crystal, space group, functional, reflectance (λ = 450 nm) [%], reflectance (λ = 550 nm) [%], reflectance (λ = 633 nm) [%], reflectance (λ = 650 nm) [%]
Nb2NiRh2, C2/m, r2SCAN meta-GGA, 58, 61, 61, 61
Mn2FeGe, F-43m, r2SCAN meta-GGA, 51, 51, 53, 53
Mg7Zn2Al2, C2/m, r2SCAN meta-GGA, 86, 85, 86, 86
ScSbTe, I4/mmm, r²SCAN+rVV10, 49, 49, 52, 52
Ca2MgScS4, P2/m, r2SCAN meta-GGA, 13, 9, 8, 8
Ba5Rh3, P63/mcm, r2SCAN meta-GGA, 50, 50, 52, 53
Y5Sn3Ge, P6_3/mcm, r2SCAN meta-GGA, 45, 49, 51, 50
YGeS, I4/mmm, r2SCAN meta-GGA, 33, 47, 58, 59